Computed values

When the reaction Ru(tmm)(CO)3 → RuC7H6O3* (in which the surface's O-H bond parts; Ru(tmm)(CO)3 = tricarbonyl(trimethylenemethane)ruthenium) at a full inhibitor layer of (dimethylamino)trimethylsilane (bound by SiMe3(NMe2) + H* → SiC3H9* + C2H7N; 3.1 per nm²), less one molecule per cell, on hydroxylated m-HfO2(-111) (2.3 terminal OH/nm², 2.3 bridging OH/nm²) (1.31 nm² cell, gas at 10 Pa) is calculated with transition-state theory on rev-vdW-DF2//r²SCAN+rVV10 (remark: not checked against measurements; the product can fall back, so it assumes a further step that takes 1 s; the reference layer relaxed to a lower form; with estimated vibrations), the log10 of the site-normalized net reaction rate in s⁻¹ at 150 °C, with competing channels neglected is -14.9, the log10 of the site-normalized net reaction rate in s⁻¹ at 250 °C, with competing channels neglected is -15.0 and the log10 of the site-normalized net reaction rate in s⁻¹ at 350 °C, with competing channels neglected is -15.0.
We ran transition-state theory on r²SCAN+rVV10 on the reaction [C4H9S]* + Mo(CO)6 → [C4H9S]Mo(CO)5* + CO at a full inhibitor layer of butanethiol (bound by BuSH → C4H9S* + ½ H2; 5.6 per nm²), less one molecule per cell, on clean TiN(100) (1.78 nm² cell, gas at 10 Pa) (remark: not checked against measurements; an unconfirmed saddle; the reference layer relaxed to a lower form; with estimated vibrations) and found that its kB T² d ln k/dT for the reaction from the adsorbed state at 250 °C is 2.55 eV, its log10(A / s⁻¹) for the reaction from the adsorbed state at 250 °C is 10.6, its base-10 logarithm of the unimolecular rate constant from the adsorbed state in s⁻¹ at 250 °C is -13.9, its log10 kr (reverse reaction, kr in s⁻¹) at 250 °C is 2.6 and its log10 of the reactive uptake coefficient at 250 °C is -27.5.
When bis(ethylcyclopentadienyl)manganese adsorbed on a-SiO2 with an OH site density of 4.1 sites/nm² (1.45 nm² cell) is calculated with r²SCAN+rVV10 (remark: includes a change of spin, on which the methods differ by about 1 eV; one patch of a glass that a learned potential made; the slab has a lower form), the change in the cell's dipole moment on adsorption (positive if its positive end points outward) is -0.03 e Å, the ΔZPE for adsorption is 0.12 eV and the harmonic adsorption entropy at 250 °C and 1 bar is -263 J/(mol K).
We ran rev-vdW-DF2//r²SCAN+rVV10 on the reaction Ru(tmm)(CO)3 → Ru(tmm)(CO)2* + CO* (Ru(tmm)(CO)3 = tricarbonyl(trimethylenemethane)ruthenium) at a full inhibitor layer of butylsilane (bound by SiH3(nBu) → SiC4H10* + H2; 6.3 per nm²), less one molecule per cell, on bare Ru(0001) (1.57 nm² cell) (remark: not checked against measurements; a spectator ligand has slipped on or left its metal; other bonds change too; the inhibitors move aside, over an unknown barrier; the reference layer relaxed to a lower form) and found that its reaction energy from the separated reactants to the adsorbed products is 2.36 eV.
When the reaction MoO2Cl2 → MoO2Cl* + Cl* at a full inhibitor layer of aniline (bound by aniline → C6H6N* + ½ H2; 3.7 per nm²) on Cu (110), bare (1.08 nm² cell) is calculated with rev-vdW-DF2//r²SCAN+rVV10 (remark: not checked against measurements; an inhibitor lifts off the surface, over an unknown barrier; includes a rearrangement of the surface; the inhibitors move aside, over an unknown barrier; the top may be a constrained point on the way into the layer), the ΔETS (vs. separated reactants) is 0.96 eV.